Computed values

[HSE06 on r2SCAN+rVV10 geometries] Ca and Hf co-doped wurtzite AlN (8.33% and 8.33% of cation sites, respectively), stress-free, one quasi-random Al40Ca4Hf4N48 cell, lowest unconstrained path found for polarization reversal in 48 formula units (remark: not checked against measurements): polarization switching barrier = 68.9 meV per formula unit
[LAK on r2SCAN geometries] low-density amorphous structure of InGaZnO4 at 5.53 grams per cubic centimetre, Ga atom (bonded to 4 O; 3.59 Å from the defect) at an O vacancy (charge 0; the missing O was bonded to 1 In, 1 Ga and 2 Zn; nearest metals Ga at 1.6 Å, Zn at 1.8 Å, In at 2.2 Å, Zn at 2.6 Å and Ga at 3.5 Å) (remark: such values missed their lab check; a learned potential made the glass): ⁷¹Ga quadrupole coupling constant (C_Q) = 13.9 MHz
[ωB97M(2)//PBE0-D3(BJ)] the gas-phase reaction Li(OiPr) → LiH + Me2CO (remark: not checked against measurements): reaction enthalpy at 298 K = 192.0 kJ mol⁻¹
[scalar-relativistic r2SCAN] isolated neutral Zr–Ag diatomic system, lowest electronic state found, positive if the Ag end is positive: dipole at 1.3 Å internuclear separation = -5.75 D, dipole at 1.4 Å internuclear separation = -3.67 D, dipole at 1.5 Å internuclear separation = -3.57 D, dipole at 1.6 Å internuclear separation = -1.18 D, dipole at 1.8 Å internuclear separation = -2.31 D, dipole at 2 Å internuclear separation = -2.00 D
[transition-state theory on r2SCAN+rVV10] bare Si(001)-(2×1) surface, biaxial strain +1.5%, reaction GeH4(g) → GeH3* + H* (dissociative adsorption) at the two atoms of one dimer (bare Si and bare Si), 2.44 nm² cell (remark: this method missed its lab check on barriers): log10 of the reaction rate per free site in s⁻¹ from the gas at 1 Torr and 400 °C = 3.6, log10 of the reaction rate per free site in s⁻¹ from the gas at 1 Torr and 600 °C = 3.5, log10 of the reaction rate per free site in s⁻¹ from the gas at 1 Torr and 800 °C = 3.5, log10 of the reaction rate per free site in s⁻¹ from the gas at 1 Torr and 1000 °C = 3.5, log10 of the rate constant in s⁻¹ from the adsorbed state at 400 °C = 10.1, log10 of the rate constant in s⁻¹ from the adsorbed state at 600 °C = 10.6
[PBEsol] Pt3Sb [#139], r2SCAN structure: ballistic conductance per unit area across the (001) plane = 0.0597 ×10¹⁵ S/m², ballistic conductance per unit area across the (100) plane = 0.166 ×10¹⁵ S/m², ballistic conductance per unit area across the (110) plane = 0.167 ×10¹⁵ S/m², ballistic conductance per unit area across the (101) plane = 0.163 ×10¹⁵ S/m², ballistic conductance per unit area across the (111) plane = 0.166 ×10¹⁵ S/m²
[r2SCAN+rVV10] slab model of the orthorhombic Pca21 ZrO2 (001) surface (free-standing, 6 cation layers), polar axis c, with 1 × (F⁻ added on the positive face and H⁺ added on the negative face) per 27 Å² cell (remark: not checked against measurements; sensitive to the arrangement of H; the k-mesh can miss a band edge): bulk-based EA of the positively polarized surface = 2.21 eV, bulk-referenced electron affinity (negative polarization face) = 2.43 eV
[ωB97X-D3(BJ)] gaseous HfBr4⁻, doublet, anion of: hafnium tetrabromide: Hirshfeld atomic charge of Hf = 0.28 e, Hirshfeld charge q(Br) per atom = -0.32 e, Hirshfeld Nα − Nβ for the Hf atom = 0.83, Hirshfeld spin population on each Br atom = 0.04
[RPBE//rev-vdW-DF2] CH3N(CH2)CH2CH2N(CH3)CH3* dissociation into CH3N(CH3)CH2CH2NCH3* and CH2* on the Ni/Si-terminated NiSi(111) surface (remark: not checked against measurements): energy change of the surface reaction, each species adsorbed on its own = -1.09 eV
[rev-vdW-DF2] SiH3 adsorbed on Mo(110) with a precoverage of 2.7 N(CH3)2 nm⁻², 1.12 nm² cell: nearest surface Mo distance from adsorbate Si = 2.45 Å, nearest surface Mo distance from adsorbate H = 1.81 Å, maximum Si-H bond length within the adsorbate = 1.80 Å
[r2SCAN+rVV10] wurtzite AlN with Zn on 2.08% of the cation sites and O on 2.08% of the anion sites, stress-free, one quasi-random Al47ZnN47O cell: effective coordination number (ECN) of O = 3.4, mean bond distance of O to its bonded neighbours = 1.895 Å
[PBE0-D3(BJ)] gas-phase reaction TiCp(OMe)3 + H2O → TiCp(OH)(OMe)2 + MeOH (remark: not checked against measurements; the barrier from the reactants' complex may be much higher): ΔH^‡ at 298 K for one step, referenced to isolated reactants = 26.1 kJ mol⁻¹, entropy of activation at 298 K and 1 bar (elementary step, from separated reactants) = -177 J/(mol K)
[ωB97M-V//r2SCAN+rVV10] H-covered Si0.5Ge0.5(100)-(2×1) in which both atoms of every dimer carry one H each, reaction Ge-H* + Si2H6 → Ge-SiH3* + SiH4, 1.22 nm² cell (remark: not checked against measurements; one random arrangement of the alloy): E(adsorbed products) − E(separated reactants) = -0.71 eV, reaction energy to the fully separated products, referenced to the separated reactants = -0.47 eV, desorption energy E_des of the gas-phase product = 0.24 eV
[optB88-vdW//r2SCAN+rVV10] amorphous SiO2 with 4.1 OH/nm², reaction [C2H3O2]* + HfCp2Me2 → Me* + [C2H3O2]Hf(C5H5)2Me (HfCp2Me2 = bis(cyclopentadienyl)dimethylhafnium) at a full inhibitor layer of acetic acid (bound by AcOH + OH* → C2H3O2* + H2O; 3.4 per nm²), 1.45 nm² cell (remark: not checked against measurements; a higher saddle may lie on the way; an unconfirmed saddle; one patch of a glass that a learned potential made; the slab has a lower form): transition-state energy referenced to the reactants at infinite separation = 0.10 eV, activation barrier from the adsorbed state = 1.12 eV
[r2SCAN-D4//ωB97X-D3(BJ)] gas-phase DEA reaction NbOF + e⁻ → NbF⁻ + O (remark: not checked against measurements; a ground state's spin is unsure): minimum energy thermochemically required for the reaction at 0 K = 6.85 eV
[TASK on r2SCAN geometries] SiC [P63mc], single Shockley stacking fault (4,2) on (0001), 6H polytype, Zhdanov numbers counted towards the Si face, under 2% compressive biaxial strain in the plane, repeated every 45 Å (remark: not checked against measurements; a shift away from the gap comes only from the repetition): theoretical band-gap shrinkage = 0.185 eV, valence band edge shift with respect to the perfect crystal = -0.005 eV, CBM shift relative to the perfect crystal = -0.190 eV
[transition-state theory on r2SCAN+rVV10 (no better than guessing on published processes)] bare Ru(0001) as against amorphous HfO2 with 6.7 × 10¹⁴ OH/cm², initial uptake of HfCl4 after the inhibitor iodoethane (100 Pa; a full layer wherever it stays), precursor at 10 Pa (remark: this method missed its lab check on sticking probabilities; first steps on ideal surfaces, not a film's selectivity; one patch of a glass that a learned potential made; this approach missed its lab check on selectivity; uptake on HfO2 may be too high; uptake on Ru(0001) may be too high): log10[uptake rate on Ru(0001) / uptake rate on HfO2] at 150 °C = -10.1
[r2SCAN] TiN [Fm-3m], (110) surface, 16.5 Å slab, relaxed in the 1×1 cell, cut between atomic planes 1.50 Å apart, with Ti and N outermost on both sides, for the Ti atom 1.35 Å below the outermost atom (remark: r2SCAN probably overstates the clean faces' magnetism): outward displacement from the ideal bulk position = 0.10 Å, displacement parallel to the surface from the ideal bulk site = 0.00 Å, net Bader charge = 1.85 e, minimum Ti-N distance = 2.015 Å
[harmonic transition-state theory on r2SCAN+rVV10//rev-vdW-DF2] the reaction SiH2CH3* → CH3* + SiH2* on Si-terminated TaSi2(10-12) (remark: the same calculation in rev-vdW-DF2 missed its lab check on barriers): log10 kf(200 °C) in s⁻¹ = 1.6, log10 kf(300 °C) in s⁻¹ = 3.7, log10 kf(400 °C) in s⁻¹ = 5.1, log10 of the reverse reaction rate per site in s⁻¹ at unit coverages and 300 °C = 3.1
[r2SCAN molecular dynamics] clean Al(110), recoil ejection of Al from the surface, kick along the outward normal to the Al atom, which has 7 Al-Al bonds to the surface and is outermost, 0.90 nm² cell at 0 K (remark: this method missed its lab check on differences between elements' cohesive energies; from the kinematics of one elastic head-on hit from behind, so not a sputtering threshold): E_min for He ions to deliver the threshold recoil = 8.82 eV, E_min for Ne ions to deliver the threshold recoil = 4.05 eV, E_min for Ar ions to deliver the threshold recoil = 4.12 eV, E_min for Kr ions to deliver the threshold recoil = 5.38 eV, E_min for Xe ions to deliver the threshold recoil = 7.01 eV, electron beam energy at the knock-on threshold = 46.7 keV
[HSE06] N vacancy near the heterointerface of Al0.25Ga0.75N grown pseudomorphically on GaN(0001), 6.1 Å into the Al0.25Ga0.75N from interface 1, the Ga face, (0001), of GaN against Al0.25Ga0.75N, at a site bonded to 1 Al + 3 Ga (remark: one site in one model; this method missed its lab check): U_eff (q = +2) = -0.09 eV, U_eff (q = +1) = 2.70 eV, U_eff (q = 0) = 0.16 eV
[ωB97M-V/SMD//B3LYP-D4 with 12 explicit outer waters] the aqueous equilibrium [SiF3(OH)(H2O)2] + HF ⇌ [SiF4(H2O)2] + H2O (remark: not checked against measurements, and ωB97M-V/SMD's mean absolute error on binding constants is 1.8 log units): log_10 K (25 °C) = 5.5, ΔG°_rxn(25 °C) = -31.2 kJ mol⁻¹
[LDA] rutile TiO2, (110) film clamped to the lattice of IrO2, space group Cmm2, the ideal rutile cell's axes a ≤ b (remark: the same calculation in r2SCAN+rVV10 missed its lab check; the cell is polar, so this may be a frozen ferroelectric's response; r2SCAN+rVV10 missed a lab check of how strain shifts anatase's soft mode; undoped rutile TiO2 comes out much too soft): soft-mode frequency along the a axis = 168 1/cm, b-axis soft-mode frequency = 168 1/cm, wavenumber of the soft transverse optical phonon polarised along c = 254 1/cm, ratio of the soft-mode dielectric strength to the ionic permittivity along a = 0.45, soft-mode fraction of the ionic dielectric constant along b = 0.45, fraction of the c-axis ionic permittivity due to the soft mode = 0.93
[RPBE//rev-vdW-DF2] reaction TiBr4* + SiH3* → TiBr3* + SiH3Br* on Si-terminated TiSi(210) (axes b < c < a) (remark: this method puts whole depositions too far uphill): energy change of the surface reaction, each species adsorbed on its own = -0.29 eV
[LAK + Landauer transport] Σ35 (513)[11-2] symmetric tilt grain boundary in rock-salt HfN (remark: the same calculation in r2SCAN missed its lab check on pure metals' clean boundaries): resistance-area product = 1.01 fΩ m², mean electron reflectivity = 53.4 %, area-normalized Landauer conductance = 0.5303 ×10¹⁵ S/m²
[PBEsol on r2SCAN+rVV10 geometries] free-standing Hf0.5Zr0.5O2 slab (parent phase: monoclinic P21/c, orientation: (010), cation layers: 6), Hf and Zr in alternate planes, with 1 NH3 taken up on each face per 27 Å² cell (remark: not checked against measurements; sensitive to the arrangement of H): absolute difference in E_vac between the top and bottom surfaces = 0.03 eV
[r2SCAN] TaN(001)/a-HfO2/TaN(001) MIM structure with 4.8 added oxygen atoms per nm², Ta atom (bonded to 3 O at 1.99 to 2.12 Å and 5 N at 2.19 to 2.52 Å; bonded to the added O; 0.5 Å outside the electrode's outer plane) at interstitial O (2.2 Å into the amorphous HfO2 from the electrode's outer plane) in a stack (remark: one small model of the interface; the stack has a lower, rebuilt form): ground-state net Bader charge on the tantalum atom = 2.61 e
[r2SCAN] amorphous InGaZnO_x (In/Ga/Zn molar ratio 2/3/1), Ga atom (bonded to 5 O; 3.79 Å from the defect) at an O vacancy (charge +2; the missing O was bonded to 1 In, 1 Ga and 1 Zn; nearest metals In at 2.8 Å, Zn at 2.9 Å, Ga at 3.1 Å, In at 3.3 Å and Ga at 3.5 Å) (remark: not checked against measurements; a learned potential made the glass; includes a lasting rearrangement of the glass; without the cell's charged background, about 0.2 eV higher per unit of positive charge; with the core hole its sign may differ): initial-state gallium 1s core-electron binding energy minus its mean value in the film without defects = 0.22 eV, Ga 1s binding energy shift in the initial-state approximation, relative to the same atom without the defect = 0.05 eV
[rev-vdW-DF2] Ti in place of one Si atom in the top plane of the Si-terminated hexagonal MoSi2(10-11) surface: height h of Ti above the top atoms of the bare surface = 0.03 Å, off-site displacement of Ti = 0.08 Å, r(Ti–nearest Si) = 2.63 Å, r(Ti–nearest Mo) = 2.64 Å, Bader net atomic charge Q(Ti) = 1.03 e, largest atomic displacement in the host lattice = 0.21 Å
[ωB97X-D3(BJ)] gaseous TaCl3⁺, doublet, cation of: tantalum trichloride: Hirshfeld atomic charge of Ta = 0.83 e, Hirshfeld charge q(Cl) per atom = 0.06 e, Hirshfeld Nα − Nβ for the Ta atom = 0.99, Hirshfeld spin population on each Cl atom = 0.00
[r2SCAN+rVV10] hydrogenated amorphous SiCN with 39 atomic percent hydrogen (simulated as Si36N22C28H54), reaction Si-N + CH3OH → Si-OCH3 + H-N of one molecule with one Si-N bond, at one 1.72 Å bond picked as typical, with the attacked Si bonded to 2 N and 2 C, and the leaving N to 3 Si at angles of 113° and 121° to the bond (remark: the glass is a bond-switching model; the attacked bond doesn't fully break): theoretical Γ-point band gap of the cell at the transition state = 3.88 eV, theoretical product-state energy gap of the cell at the Gamma point = 3.81 eV
[r2SCAN+rVV10] O vacancy near the interface of HfO2/SiO2 on the Si(001) substrate, 4.5 Å into the amorphous HfO2 from interface 2, the first interface of SiO2 with HfO2, total charge 0, reaction: the O vacancy + H2 → 2 H on its cations (remark: one path at one site in one model; not checked against measurements): initial-state energy relative to the isolated neutral site and gas-phase H2 = 0.00 eV, transition-state energy, ETS, with the bare neutral site and H2 in the gas phase as the energy zero = 0.27 eV, EFS relative to neutral site + H2(g) = -1.65 eV